Computed values

LiSr₂NiN₂ (Pmmm, no. 47) was studied in HSE06, where its crystal density equals 4.30 g/cm^3.
CuGaGe2P4 (P-42c) was studied in r2SCAN, where its crystal density equals 4.32 g/cm^3, its energy relative to the most stable decomposition products equals 13 meV atom⁻¹ and its cohesive energy (E_coh) equals 3.74 eV/atom.
Within r2SCAN+rVV10, Sn₂TeSe₃ (C2/m, no. 12) is found to have a crystal density of 5.95 g/cm^3, an energy relative to the most stable decomposition products of 25 meV atom⁻¹ and a cohesive energy (E_coh) of 3.28 eV/atom.
RbBa2BiO (P4/mmm) was studied in r2SCAN+rVV10, where its crystal density equals 6.05 g/cm^3, its energy relative to the most stable decomposition products equals 40 meV atom⁻¹ and its cohesive energy (E_coh) equals 3.79 eV/atom.
CaCuSbAs (P4/nmm) was studied in PBEsol, where its crystal density equals 5.88 g/cm^3 and its DOS(EF) equals 0.49 per eV per atom.
Within optB86b-vdW, Ge₂BrCl₃ (Pc, no. 7) is found to have a crystal density of 3.49 g/cm^3 and an energy relative to the most stable decomposition products of 27 meV atom⁻¹.
Within r2SCAN, HoTl₃In₄ (P4/mmm, no. 123) is found to have a crystal density of 9.59 g/cm^3 and a DOS(EF) of 0.455 per eV per atom.
AuReO₄ (C2/c, no. 15) was studied in r2SCAN, where its crystal density equals 6.62 g/cm^3, its energy relative to the most stable decomposition products equals 79 meV atom⁻¹ and its cohesive energy (E_coh) equals 4.89 eV/atom.
ThSnSe (P4/nmm) was studied in PBEsol, where its crystal density equals 9.29 g/cm^3 and its DOS(EF) equals 0.33 per eV per atom.
Within r2SCAN+rVV10, Ca2GaAlSi2 (P-6m2) is found to have a crystal density of 2.98 g/cm^3, an energy relative to the most stable decomposition products of 12 meV atom⁻¹, a cohesive energy (E_coh) of 3.97 eV/atom and a DOS(EF) of 0.41 per eV per atom.
ScBr2O4(ClO2) (C2) was studied in LDA, where its crystal density equals 2.73 g/cm^3.
Within r2SCAN+rVV10, B2 YbAu is found to have a crystal density of 13.91 g/cm^3, an energy relative to the most stable decomposition products of 10 meV atom⁻¹, a cohesive energy (E_coh) of 3.95 eV/atom and a DOS(EF) of 0.99 per eV per atom.
Within PBE, Sr₆PdPt (P312, no. 149) is found to have a crystal density of 3.91 g/cm^3, an energy relative to the most stable decomposition products of 11 meV atom⁻¹, a cohesive energy (E_coh) of 2.80 eV/atom and a DOS(EF) of 0.39 per eV per atom.
Cu₂MgHfSe₄ (P3̄m1, no. 164) was studied in r2SCAN, where its crystal density equals 6.45 g/cm^3, its cohesive energy (E_coh) equals 4.17 eV/atom and its DOS(EF) equals 0.322 per eV per atom.
La2Hg2I (P63/mmc) was studied in r2SCAN+rVV10, where its crystal density equals 8.44 g/cm^3, its energy relative to the most stable decomposition products equals 65 meV atom⁻¹, its cohesive energy (E_coh) equals 3.14 eV/atom and its DOS(EF) equals 0.77 per eV per atom.
Cs₄BaI₆ (I4/mmm, no. 139) was studied in r2SCAN+rVV10, where its crystal density equals 4.64 g/cm^3, its energy relative to the most stable decomposition products equals 59 meV atom⁻¹ and its cohesive energy (E_coh) equals 3.11 eV/atom.